AlRh [Pm-3m], Sc diffusing by the vacancy mechanism, substitutional on the Rh site, paired with V_Rh | optB86b-vdW on r²SCAN geometries (remark: not checked against measurements; may not be converged with the cell's size) | solute–vacancy binding energy (positive = attractive) 0.27 eV
AlOs [Pm-3m], Ti diffusing by the vacancy mechanism, starting from an Ti_Os–V_Os pair, whose minimum-energy arrangement puts Ti on the Al sublattice | r2SCAN (remark: not checked against measurements; the host rearranges differently round the pair and the lone vacancy) | solute–vacancy binding energy (positive = attractive) 0.67 eV
RuTi [Pm-3m], Zr migration by the vacancy mechanism, starting from Zr on Ru's site and a vacancy of Ru, whose lowest pair has Zr moved to Ti's site | optB86b-vdW on r²SCAN geometries (remark: not checked against measurements; a structure wasn't relaxed in its final electronic state; may not be converged with the cell's size; the host rearranges differently round the pair and the lone vacancy) | solute–vacancy binding energy (positive = attractive) 0.46 eV
Al₂Pt [Fm-3m], Ti diffusing by the vacancy mechanism, substitutional on the Al site, paired with V_Al | optB86b-vdW on r²SCAN geometries (remark: not checked against measurements) | solute–vacancy binding energy (positive = attractive) 0.10 eV
TiC [Fm-3m], Fe diffusing by the vacancy mechanism, substitutional on the Ti site, paired with V_Ti | PBEsol on r²SCAN geometries (remark: not checked against measurements) | solute–vacancy binding energy (positive = attractive) 0.77 eV
Ta2AlC [P63/mmc], Be migration by the vacancy mechanism, on Al's site, paired with a vacancy of Al | RPBE on r²SCAN geometries (remark: not checked against measurements) | solute–vacancy binding energy (positive = attractive) -0.06 eV
AlSc [Pm-3m], Pt diffusing by the vacancy mechanism, substitutional on the Al site, paired with V_Al | PBEsol on r²SCAN geometries (remark: not checked against measurements) | solute–vacancy binding energy (positive = attractive) 0.37 eV
TiSi [Pnma], Cu diffusing by the vacancy mechanism, replacing titanium, paired with a titanium vacancy, with b < c < a | RPBE on r²SCAN geometries (remark: not checked against measurements) | solute–vacancy binding energy (positive = attractive) 0.24 eV